Within DFT (r2SCAN), the (113) facet of Na$_4$Ag$_2$O [P4/nmm, no. 129] is found to have an E$_{vac}$ − E$_F$ of 2.59 eV.